Simulation summary

r2SCAN on r2SCAN+rVV10 geometries predicts that a surface Hf atom (bonded to 6 O, and to Cl of the adsorbate; 1.3 Å below the adsorbate-free surface's top heavy atom) beside intact adsorbed AlMe2Cl on bare m-HfO2(-111) surface (adsorbed at a surface density of 0.76 × 10¹⁴ per cm²) has a Hf Bader charge (ground state) of 2.63 e and a Bader charge on Hf in the core-hole state, including the charge of the hole of 2.75 e.

r2SCAN on r2SCAN+rVV10 geometries gives a Hf atom (bonded to 4 N) of gaseous tetrakis(diethylamido)hafnium (Hf(NEt2)4) (isolated molecule) a Hf Bader charge (ground state) of 2.32 e and a Bader charge on Hf in the core-hole state, including the charge of the hole of 2.31 e.

r2SCAN+rVV10 gives Hf single atom + V_S(top) + V_S(bottom), nearest pair, in free-standing 1T-PtS2 monolayer (where the adatom comes to rest) a Bader charge on the Hf atom of 2.07 e, a Hirshfeld atomic spin moment, Hf of 0.00 μB, a total magnetic moment of 0 μB, a minimum Hf–S distance of 2.44 Å and a minimum Hf–Pt distance of 2.52 Å.

r2SCAN on r2SCAN+rVV10 geometries gives a Hf atom (bonded to 4 N, and to 3 N of the surface) of intact adsorbed Hf(NMe2)4 on bare (0001)-oriented β-Si3N4 surface (adsorbed at a surface density of 0.67 × 10¹⁴ per cm²) (remark: the surface is metastable, as it has a lower form; partly dissociated, with a bond stretched by over 18%) a Hf Bader charge (ground state) of 2.46 e.

r2SCAN on r2SCAN+rVV10 geometries gives a Hf atom (in C10H9ClHf; bonded to 10 C and Cl, and to 3 Mo of the surface) of reacted HfCp2Cl2 (split into C10H9ClHf (on Mo), H (on Mo) and Cl (on Mo)) on clean Mo(110) (adsorbed at a surface density of 0.89 × 10¹⁴ per cm²) (remark: other products may be lower) a Hf Bader charge (ground state) of 1.73 e, a Bader charge on Hf in the core-hole state, including the charge of the hole of 1.34 e and an increase in the adsorbate's Bader electron population with the core hole (an overestimate of the charge transfer) of 1.17.

r2SCAN meta-GGA predicts that a Hf atom (bonded to 5 O at 1.99 to 2.63 Å and 2 Ti at 2.94 to 3.65 Å; 2.8 Å into the orthorhombic Hf0.5Zr0.5O2 from the electrode's outer plane that the polarization points away from) in a stack of orthorhombic Hf0.5Zr0.5O2 sandwiched between two TiN(111) electrodes (remark: one small model of the interface; the stack's own moments are left out) has a Hf Bader charge (ground state) of 1.86 e and an electron gain Δn at the core-hole site (bands within ~1 eV of EF) of 0.52.

r2SCAN+rVV10 gives Hf adatom on a free-standing 1H-WSe2 monolayer with a V_Se2 column vacancy (top and bottom Se of the same column missing) (where the adatom comes to rest) a Bader charge on the Hf atom of 1.21 e, a Hirshfeld atomic spin moment, Hf of 0.00 μB, a total magnetic moment of 0 μB and a minimum Hf–W distance of 2.65 Å.

r2SCAN on r2SCAN+rVV10 geometries predicts that a Hf atom (in Cl3GaHHfO2; bonded to O and 3 Cl, and to O of the surface) of the adsorbed product of the step Ga-O-H* + HfCl4 → Ga-O-HfCl3* + HCl (earlier: GaMe3 binds at O-H and loses Me as CH4, then H2O replaces the grafted group's Me with OH, releasing CH4 (twice)) on α-cristobalite SiO2(101) with 4.9 single silanols per nm² (coverage 0.61 per nm²) (remark: the product may have lower forms) has a Hf Bader charge (ground state) of 2.44 e, a Bader charge on Hf in the core-hole state, including the charge of the hole of 2.49 e and an increase in the adsorbate's Bader electron population with the core hole (an overestimate of the charge transfer) of 0.14.